Computed values

Q: What does DFT-HSE06 give for AgSn2SbSe4 (space group P2/m, monoclinic)?
A: The calculated band gap including spin-orbit coupling is 0.00 eV.